First-principles data

Crystal & Symmetry & Case & Functional & Remark & Result \\
\hline
monoclinic HfO2 & P21/c & Mo on Hf's site, charge -1, spin 3/2, about C1 symmetry, nucleus: O with 3 Hf at 2.12 to 2.24 Å and 1 Mo at 2.23 Å, 2.23 Å from the atom with the most spin & DFT-HSE06 & - & isotropic ¹⁷O hyperfine coupling a -3.85 MHz; axial ¹⁷O hyperfine coupling b (A∥ = a + 2b) 1.28 MHz; quadrupole coupling eQVzz/h of ¹⁷O -0.71 MHz; field-gradient asymmetry η 0.81; net spin on the atom (in its Voronoi cell) 0.060 electrons; net s spin on the atom (in its PAW sphere) 0.001 electrons \\
Ti & P6$_{3}$/mmc, #194 & A-B-A-B sequence of close-packed steps on the (0001)-oriented surface, unreconstructed, one layer high, from the vicinal (01-19) surface with terraces 11.3 Å wide, mean of two alternating steps, mean over the Ti atoms with 9 neighbours within 3.41 Å & DFT-PBEsol & - & outward displacement from the bulk site (normal to the vicinal surface) -0.05 Å; mean change in its bond lengths from the bulk -0.5 %; centre of its occupied d states (relative to the Fermi level) -1.09 eV \\
Rh(cod)Cp adsorbed on Rh(211) & - & cod: 1,5-cyclooctadiene & rev-vdW-DF2 & this method missed its lab check on binding energies & harmonic free energy of adsorption at 10 Pa (200 °C) -1.80 eV; harmonic free energy of adsorption at 10 Pa (300 °C) -1.50 eV; harmonic free energy of adsorption at 10 Pa (400 °C) -1.19 eV \\
wurtzite GaN with B on 4.17% of the cation sites & - & (0001) film at -1% biaxial strain, one quasi-random Ga46B2N48 cell, uniform polarization reversal through the layered hexagonal structure & r²SCAN+rVV10 & - & spontaneous polarization (half the charge switched along c) 140.6 μC/cm²; mean travel of the anions relative to the cations 1.299 Å; effective charge of an anion over its travel -2.94 e \\
gas-phase dissociation HfMeF2 → HfMeF + F & - & - & CCSD(T)//ωB97X-D3(BJ) & not checked against measurements; the spin-orbit correction may lower a closed shell slightly too much & bond dissociation energy at 0 K 6.68 eV \\
dissociation of adsorbed CCCCC into adsorbed CCC and C2 on the Si-terminated (112) surface of tetragonal WSi$_{2}$ & - & - & r²SCAN+rVV10//rev-vdW-DF2 & not checked against measurements; the surface itself rearranges & reaction energy (each species adsorbed separately) 0.73 eV \\
gas-phase dissociative ionization e⁻ + CF3CH=CF2 → CF3CCF2⁺ (rearranged) + H + 2 e⁻ & - & parent molecule: 1,1,3,3,3-pentafluoropropene & B2GP-PLYP-D3(BJ)//ωB97X-D3(BJ) & this method's mean absolute error is over its lab check's limit & thermochemical threshold energy at 0 K 12.70 eV \\
ordered Hf$_{0.5}$Zr$_{0.5}$O$_{2}$ & Pc, #7 & Zr-site vacancy, net spin 0 μB at charge -2 and 1 μB at charge -3, in a metastable form at charge -2 & DD-r²SCAN & one charge is never the lowest (negative U) & transition level above valence band (-2/-3) 1.86 eV; transition level below conduction band (-2/-3) 4.47 eV \\